{"compound": "PdV₂Se₄S₂", "space_group": "C2/m, no. 12", "method": "HSE06", "calculated bandgap [eV]": 0.0}
{"compound": "GeHSe", "space_group": "Immm, no. 71", "method": "HSE06", "calculated bandgap [eV]": 1.3}
{"compound": "GdBe2B4O8(BO3)", "space_group": "Pna21", "method": "HSE06", "calculated bandgap [eV]": 7.0}
{"compound": "HfRhAs", "space_group": "Pnma", "method": "r2SCAN", "calculated bandgap [eV]": 0.0}
{"compound": "Cs₂CuF₄", "space_group": "Cmce, no. 64", "method": "HSE06", "calculated bandgap [eV]": 5.1}
{"compound": "Ca₂InSn₅", "space_group": "Pbam, no. 55", "method": "r2SCAN", "calculated bandgap [eV]": 0.0}
{"compound": "Ca₂FeAsO₆", "space_group": "P4mm, no. 99", "method": "HSE06", "calculated bandgap [eV]": 3.9}
{"compound": "Sc6C2Se3S", "space_group": "C2/m", "method": "r2SCAN", "calculated bandgap [eV]": 0.0}
{"compound": "Gd₄VO₄Se₄", "space_group": "C2/m, no. 12", "method": "r2SCAN", "calculated bandgap [eV]": 0.9}
{"compound": "C₂H₈I₂N₄S₂", "space_group": "C2/c, no. 15", "method": "HSE06", "calculated bandgap [eV]": 3.2}
{"compound": "Li₄CrVO₆", "space_group": "C2, no. 5", "method": "HSE06", "calculated bandgap [eV]": 2.4}
{"compound": "Ga₅Al₂", "space_group": "P4/mbm, no. 127", "method": "r2SCAN", "calculated bandgap [eV]": 0.0}
{"compound": "CsRbNaAs", "space_group": "P3̄m1, no. 164", "method": "HSE06", "calculated bandgap [eV]": 0.9}
{"compound": "BaTmPuO₆", "space_group": "P3̄1c, no. 163", "method": "HSE06", "remark": "4f levels left out", "calculated bandgap [eV]": 3.2}
{"compound": "PbAl₂Sb₂O₇", "space_group": "R32, no. 155", "method": "HSE06", "calculated bandgap [eV]": 3.8}
{"compound": "MnScCl₆", "space_group": "C2, no. 5", "method": "HSE06", "calculated bandgap [eV]": 1.4}
{"compound": "K3NaSi4", "space_group": "P21/c", "method": "HSE06", "calculated bandgap [eV]": 1.7}
{"compound": "SrPbO₂", "space_group": "P2₁/m, no. 11", "method": "HSE06", "calculated bandgap [eV]": 3.2}
{"compound": "Na₃SmTm₂O₆", "space_group": "C2/m, no. 12", "method": "HSE06", "remark": "4f levels left out", "calculated bandgap [eV]": 5.8}
{"compound": "C7H9CuNO7P2", "space_group": "P-1", "method": "HSE06", "calculated bandgap [eV]": 3.6}
{"compound": "LaNiAl₄", "space_group": "Pmma, no. 51", "method": "r2SCAN", "calculated bandgap [eV]": 0.0}
{"compound": "thiospinel ZnCr₂S₄", "method": "HSE06", "calculated bandgap [eV]": 1.7}
{"compound": "Au₃InSb", "space_group": "Cmcm, no. 63", "method": "r2SCAN", "calculated bandgap [eV]": 0.0}
{"compound": "YNiIr₂Si₂", "space_group": "Imma, no. 74", "method": "r2SCAN", "calculated bandgap [eV]": 0.0}
{"compound": "K3EuF7", "space_group": "Cm", "method": "HSE06", "calculated bandgap [eV]": 1.1}
{"compound": "BaLaGaS₄", "space_group": "P2₁/m, no. 11", "method": "HSE06", "calculated bandgap [eV]": 2.5}
{"compound": "C₆H₅Ag₂BrO₅S", "space_group": "P2₁/c, no. 14", "method": "HSE06", "calculated bandgap [eV]": 3.5}
{"compound": "ThZr₂Sn", "space_group": "Cmcm, no. 63", "method": "r2SCAN", "calculated bandgap [eV]": 0.0}
{"compound": "K2VBr4Cl2", "space_group": "C2/m", "method": "r2SCAN+U+rVV10", "calculated bandgap [eV]": 0.9}
{"compound": "AuBr₂", "space_group": "P1̄, no. 2", "method": "HSE06", "calculated bandgap [eV]": 1.1}
{"compound": "Rb3SeF7", "space_group": "P4/mbm", "method": "HSE06", "calculated bandgap [eV]": 5.7}
{"compound": "V₂FeRuAs₂", "space_group": "Pm, no. 6", "method": "r2SCAN", "calculated bandgap [eV]": 0.4}